Co2Ni3Cu (Cm) was studied in PBE, where its mean distance from Co to its 12 nearest neighbours equals 2.494 Å and its mean distance from Ni to its 12 nearest neighbours equals 2.501 Å. Within PBE, Co2PtPdNi8 (Pm) is found to have a mean distance from Co to its 12 nearest neighbours of 2.526 Å. Mo3Fe2CoB3 (Amm2) was studied in PBEsol, where its mean distance from Co to its 12 nearest neighbours equals 2.420 Å.